Calculated properties

formula & symmetry & functional & result \\
\hline
CdAl$_{4}$P$_{4}$S & #160 & HSE06 hybrid DFT & cell volume per atom 21.2 A^3/atom \\
Al$_{2}$TeS & #123 & DFT-LDA & density of states N(E) averaged over approximately E$_{F}$ ± 0.2 eV 0.354 states/eV per atom; mean Fermi speed 8.455 10⁵ m/s \\